Calculated properties

Task: estimate the DFT (r2SCAN) result for NiPo in P63/mmc.
Answer: width of hyperbolic range 0.00 eV and mean interband ε2 from 800 to 2500 nm 32

Task: estimate the DFT (r2SCAN) result for hexagonal Laves phase Os₂Sc.
Answer: width of hyperbolic range 0.00 eV and mean interband ε2 from 800 to 2500 nm 53

Task: estimate the DFT (r2SCAN) result for Sn₃CuPd₄Ba₂ in P4̄m2.
Answer: width of hyperbolic range 0.00 eV and mean interband ε2 from 800 to 2500 nm 32

Q: What does DFT (r2SCAN) give for Au₄CaGe₂ in C2/m?
A: The width of hyperbolic range is 0.00 eV and the mean interband ε2 from 800 to 2500 nm is 31.

Task: estimate the DFT (r2SCAN) result for Sc2TeSe in P63/mmc.
Answer: width of hyperbolic range 0.00 eV and mean interband ε2 from 800 to 2500 nm 30

Q: What does DFT (r2SCAN) give for Mg₃CaBa₂ in P4/mmm?
A: The width of hyperbolic range is 0.00 eV and the mean interband ε2 from 800 to 2500 nm is 24.

Task: estimate the DFT (r2SCAN) result for SnAu₂U in I4/mmm.
Answer: width of hyperbolic range 0.00 eV and mean interband ε2 from 800 to 2500 nm 48

Task: estimate the DFT (r2SCAN) result for Pt₃Mg₂Sb in R3̄m.
Answer: width of hyperbolic range 0.00 eV and mean interband ε2 from 800 to 2500 nm 32

Task: estimate the DFT (r2SCAN) result for Al₂GaFe₅ in I4/mmm.
Answer: width of hyperbolic range 0.00 eV and mean interband ε2 from 800 to 2500 nm 32

Q: What does DFT (r2SCAN) give for Al₃Au₅Sr₂ in Ibam?
A: The width of hyperbolic range is 0.00 eV and the mean interband ε2 from 800 to 2500 nm is 51.

Q: What does DFT (r2SCAN) give for Ag₂PtCa₄ in R3̄m?
A: The width of hyperbolic range is 0.00 eV and the mean interband ε2 from 800 to 2500 nm is 45.

Task: estimate the DFT (r2SCAN) result for Ir₃Ca₂Ge in R3̄m.
Answer: width of hyperbolic range 0.00 eV and mean interband ε2 from 800 to 2500 nm 53

Q: What does DFT (r2SCAN) give for Al₂Pd₅ScY₂ in P4/mbm?
A: The width of hyperbolic range is 0.00 eV and the mean interband ε2 from 800 to 2500 nm is 27.

Q: What does DFT (r2SCAN) give for Ca3Mg11 in Immm?
A: The width of hyperbolic range is 0.00 eV and the mean interband ε2 from 800 to 2500 nm is 50.

Q: What does DFT (r2SCAN) give for Ga₂Mg₃Sr in C2/m?
A: The width of hyperbolic range is 0.00 eV and the mean interband ε2 from 800 to 2500 nm is 33.

Q: What does DFT (r2SCAN) give for CuIrRh₂ in P4/mmm?
A: The width of hyperbolic range is 0.00 eV and the mean interband ε2 from 800 to 2500 nm is 99.

Q: What does DFT (r2SCAN) give for GaRh₃Mg₃ in Cmmm?
A: The width of hyperbolic range is 0.00 eV and the mean interband ε2 from 800 to 2500 nm is 22.

Q: What does DFT (r2SCAN) give for Zn₃Ag in Cmcm?
A: The width of hyperbolic range is 0.00 eV and the mean interband ε2 from 800 to 2500 nm is 19.

Q: What does DFT (r2SCAN) give for Cu₄ScSi₂ in R3̄m?
A: The width of hyperbolic range is 0.00 eV and the mean interband ε2 from 800 to 2500 nm is 33.

Task: estimate the DFT (r2SCAN) result for PdPtZn6 in Fmmm.
Answer: width of hyperbolic range 0.00 eV and mean interband ε2 from 800 to 2500 nm 39

Q: What does DFT (r2SCAN) give for Rh₁₂LaB₆ in R3̄m?
A: The width of hyperbolic range is 0.00 eV and the mean interband ε2 from 800 to 2500 nm is 45.

Task: estimate the DFT (r2SCAN) result for Ga₂AuCuY in P4/nmm.
Answer: width of hyperbolic range 0.00 eV and mean interband ε2 from 800 to 2500 nm 28

Q: What does DFT (r2SCAN) give for RuTa₃Hf₂ in P6₃/mmc?
A: The width of hyperbolic range is 0.00 eV and the mean interband ε2 from 800 to 2500 nm is 50.

Q: What does DFT (r2SCAN) give for Al₂Ir₂Ca in P4/mbm?
A: The width of hyperbolic range is 0.00 eV and the mean interband ε2 from 800 to 2500 nm is 26.

Task: estimate the DFT (r2SCAN) result for Al₄PtRuNi₂ in R3̄m.
Answer: width of hyperbolic range 0.00 eV and mean interband ε2 from 800 to 2500 nm 33

Task: estimate the DFT (r2SCAN) result for ordered BaZn₂Ga₀.₅Al₁.₅ in P4̄m2.
Answer: width of hyperbolic range 0.00 eV and mean interband ε2 from 800 to 2500 nm 23

Task: estimate the DFT (r2SCAN) result for PdRh₂Sb in I4/mmm.
Answer: width of hyperbolic range 0.00 eV and mean interband ε2 from 800 to 2500 nm 36

Task: estimate the DFT (r2SCAN) result for Au₂RhMn in P4/mmm.
Answer: width of hyperbolic range 0.00 eV and mean interband ε2 from 800 to 2500 nm 34

Q: What does DFT (r2SCAN) give for AlAu₃Y in P2₁/m?
A: The width of hyperbolic range is 0.00 eV and the mean interband ε2 from 800 to 2500 nm is 45.

Task: estimate the DFT (r2SCAN) result for ScNiRhIr in Pmmm.
Answer: width of hyperbolic range 0.00 eV and mean interband ε2 from 800 to 2500 nm 55

Task: estimate the DFT (r2SCAN) result for Sn₂InZr in P4/mmm.
Answer: width of hyperbolic range 0.00 eV and mean interband ε2 from 800 to 2500 nm 44

Q: What does DFT (r2SCAN) give for Sn₃Y₂ in P4/m?
A: The width of hyperbolic range is 0.00 eV and the mean interband ε2 from 800 to 2500 nm is 43.